First-principles data

Q³ α-cristobalite SiO2(101) surface (4.9 SiOH nm⁻²), band of the bend of OH bonded to Si (mixed with the motion of the slab's own bonds; Si-O stretch of OH bonded to Si; the 3rd highest in wavenumber of 3 such; one mode per cell) at the reacting site after the step Mo(CO)6 → Mo(CO)5* + CO, slab model with a cell area of 1.6 nm²
functional: rev-vdW-DF2
remark: such values missed their lab check in r2SCAN+rVV10; the product may have lower forms; less sure, as it couples to atoms that were held
harmonic frequency: 813 cm^-1

bare Si(001)-(2×1) surface, biaxial strain +3.0%, reaction Si2H6(g) → SiH3* + SiH3* (dissociative adsorption; the two halves go to facing atoms of two dimer rows) at whichever two nearby dimer atoms give the lowest path (bare Si and bare Si), 2.51 nm² simulation cell
functional: rev-vdW-DF2//r2SCAN+rVV10
remark: not checked against measurements; a bare dimer is flat rather than buckled in some state; on this stretched face a flat dimer may be lower
energy of adsorption before reaction, with negative values for bound states: -0.61 eV
reaction energy from separated reactants to product: -2.13 eV
reaction energy for the lowest-energy site found, from separated reactants to product: -2.45 eV

gaseous MoO2Cl(OH), name: chloro(hydroxo)dioxomolybdenum
functional: binary-encounter-Bethe (BEB) theory on Hartree-Fock orbitals with an ωB97M-V threshold
remark: not checked against measurements; Hartree-Fock's electronic state may differ from DFT's
maximum of the total ionization cross section σ_ion(E) for electron collisions: 10.6 Å²
E(σ_max) for electron-impact ionization: 91 eV

baddeleyite-type HfO2, nitrogen–carbon defect pair (NO–CO), ground-state structure at each charge state q
functional: HSE06
remark: not checked against measurements
ΔV_rel (q = +2, E_F = E_V): 2.4 Å3
trace of the relaxation volume tensor for q = +2, E_F at the CBM: 2.6 Å3